DFT results

r²SCAN+U predicts that lithium vanadium fluoride (LiVF$_3$) [Cmc2$_1$] has a volume of 11.2 Å³ per atom.
DFT-PBEsol predicts that sodium cadmium selenide (Na$_2$CdSe$_2$) [Ibam] has a volume of 25.8 Å³ per atom.
DFT-r2SCAN gives calcium vanadium oxide (CaVO$_3$) [Imma] a volume of 10.7 Å³ per atom.
DFT-r2SCAN gives the Ta-Fe compound TaFe$_3$ [P3m1] a volume of 13.2 Å³ per atom.
DFT-PBE predicts that Rb3Mn2As2F [I4/mmm] has a volume of 26.9 Å³ per atom.
DFT-r2SCAN gives Na$_2$FeIO$_6$ [P2$_1$/c] a volume of 10.9 Å³ per atom.
DFT-r2SCAN predicts that nickel iron selenide (Ni$_2$FeSe$_4$) [I$\bar{4}$2m] has a volume of 22.1 Å³ per atom.
DFT-r2SCAN gives BaSrNiMoO$_6$ [F$\bar{4}$3m] a volume of 12.6 Å³ per atom.